Nb on Ga's site in wurtzite GaN (P63mc) (charge +1, spin 1/2, about C1 symmetry, nucleus: Ga with 4 N at 1.94 to 1.97 Å, 3.29 Å from the atom with the most spin) was studied in DD-PBE0 on HSE06 geometries (remark: the isotropic part lacks core polarization), where its A<sub>iso</sub>(⁶⁹Ga) equals 84.5 MHz and its anisotropic part (A∥ − a<sub>iso</sub>)/2 of the ⁶⁹Ga hyperfine interaction equals 4.41 MHz.